[DFT-PBEsol] Zr₂WTi₂C₅ (R3m): electronic density of states near the Fermi level (within about 0.4 eV) = 0.265 states/eV per atom
[DFT-HSE06] Ti₃Se₄ (P6₃/m), N-on-Se substitution (6-fold site), 1 in 16 (remark: doubtful: the average over energy may be far from the value at the Fermi level itself, and can even change the other way): electronic density of states near the Fermi level (within about 0.4 eV) = 0.375 states/eV per atom
[rev-vdW-DF2] K₂MgCoH₆ (P3̄), neutral Li interstitial defect, 30-atom cell: electronic density of states near the Fermi level (within about 0.4 eV) = 0.258 states/eV per atom
[TM] In5N2P2Sb (I-4m2), neutral In vacancy (next to 4 P), 30-atom cell: electronic density of states near the Fermi level (within about 0.4 eV) = 0.277 states/eV per atom
[DFT-PBEsol] MgVPd₁₄ (P4/mmm), Cu-on-Pd substitution (site 1 of 5), 1 in 28: electronic density of states near the Fermi level (within about 0.4 eV) = 1.160 states/eV per atom, spin polarization P close to the Fermi level = 6.34 %, largest single-site spin moment (m_max) = 0.673 μB
[DFT (LDA)] Sc₂ZrGa₂ (P4/mbm): electronic density of states near the Fermi level (within about 0.4 eV) = 1.144 states/eV per atom
[DFT-PBEsol] Y₃ZrAs₄ (Cmmm), P-on-As substitution (next to 4 Y and 2 Zr), 1 in 16: electronic density of states near the Fermi level (within about 0.4 eV) = 0.261 states/eV per atom
[BLYP] NiCu₃ (C2/m): electronic density of states near the Fermi level (within about 0.4 eV) = 0.458 states/eV per atom
[DFT-HSE06] La₂InGe₂ (P4/mbm), Zr-on-La substitution, 12.5% Zr: electronic density of states near the Fermi level (within about 0.4 eV) = 0.369 states/eV per atom
[DFT-PBEsol] Ta2Mo2CN3 (P3m1): electronic density of states near the Fermi level (within about 0.4 eV) = 0.314 states/eV per atom
[DFT-r2SCAN] CoCu₆Al (R3̄m): electronic density of states near the Fermi level (within about 0.4 eV) = 0.351 states/eV per atom, spin polarization P close to the Fermi level = -16.00 %, largest single-site spin moment (m_max) = 1.859 μB
[MS-PBEl] Hf₅Pt₃ (P6₃/mcm): electronic density of states near the Fermi level (within about 0.4 eV) = 0.847 states/eV per atom